Q: What does the study of adsorption in BEEF-vdW (on RPBE's structures) give for the (001) face of Hf3FeSi3 [C2/m] (slab: large)?
A: The Bayesian error estimate for the CO adsorption energy (BEEF-vdW) is 0.18 eV.